Computed values

| crystal | system | theory | remark | result |
|---|---|---|---|---|
| a free-standing (010) film of 6 cation layers cut from antipolar orthorhombic (Pbca) Hf0.5Zr0.5O2 | indexed on a 10.0 × 5.2 × 5.1 Å cell, Hf and Zr in alternate planes, with 2 H2O taken up on each face per 51 Å² cell | r2SCAN+rVV10 | not checked against measurements; sensitive to the arrangement of H | effective CN in cation plane 1, counted from the surface of higher vacuum energy 6.2; effective CN in cation plane 2, counted from the surface of higher vacuum energy 6.9; effective CN in cation plane 3, counted from the surface of higher vacuum energy 6.9; effective CN in cation plane 4, counted from the surface of higher vacuum energy 6.8; effective CN in cation plane 5, counted from the surface of higher vacuum energy 6.8; effective CN in cation plane 6, counted from the surface of higher vacuum energy 6.2 |
| freestanding (011)-oriented monoclinic HfO2 (P21/c) thin film with a thickness of 4 cation layers | before adsorption | r2SCAN+rVV10 | not checked against measurements | effective CN in cation plane 1, numbered from the surface inward and averaged over both faces 5.3; effective CN in cation plane 2, numbered from the surface inward and averaged over both faces 6.4 |
| a free-standing (101) film of 5 cation layers cut from polar orthorhombic (Pca21) ZrO2 | polar axis c, bare, faces named by its polarization as cut | r2SCAN+rVV10 | not checked against measurements; the film left that phase as it relaxed, and what it became depends on the search | effective coordination number in cation layer 1, counted from the positively polarized surface 5.1; effective coordination number in cation layer 2, counted from the positively polarized surface 5.9; effective coordination number in cation layer 3, counted from the positively polarized surface 5.8; effective coordination number in cation layer 4, counted from the positively polarized surface 5.9; effective coordination number in cation layer 5, counted from the positively polarized surface 5.1 |